DFT results

crystal	symmetry	case	method	remark	result
Rb<sub>2</sub>IrO<sub>2</sub>F<sub>4</sub>(1 1 0) surface	C2/m, No. 12	20.7 Å thick layer	DFT-LDA	-	workfunction 4.04 eV
RbCdCO<sub>3</sub>F	P-6c2, No. 188	Na<sub>Rb</sub>, substitution level 1/6	DFT (PBEsol)	-	ΔE<sub>sub</sub> 0.63 eV
Ti<sub>2</sub>Pd<sub>2</sub>Ni<sub>2</sub>InAl	P-4m2, No. 115	V<sub>Pd</sub><sup>0</sup>, supercell of 32 atoms	DFT (r2SCAN)	-	mean density of states in a window of roughly ±0.4 eV centred on E<sub>F</sub> 0.738 states/eV per atom
Ti<sub>2</sub>Ru<sub>3</sub>Sb<sub>2</sub>	R3m, No. 160	-	N12	doubtful: it includes the strain energy of another functional's geometry	E<sub>form</sub> -0.65 eV per atom
Pd<sub>14</sub>ZnAl	P4/mmm, No. 123	Pt<sub>Pd</sub> (site 1 of 5), substitution level 1/28	WC	doubtful: it includes the strain energy of another functional's geometry	ΔE<sub>sub</sub> 0.00 eV
Pt2NiAl4	R-3m	-	DFT (PBEsol)	without LO-TO splitting	maximum zone-center phonon frequency (no LO-TO splitting) 337 1/cm
Ba<sub>3</sub>Hf<sub>3</sub>As<sub>2</sub>P<sub>4</sub>	P-1, No. 2	-	hybrid DFT (HSE06)	-	calculated VBM–CBM gap 0.00 eV
CrPdAu<sub>2</sub>	P4/mmm, No. 123	-	hybrid DFT (HSE06)	-	calculated VBM–CBM gap 0.00 eV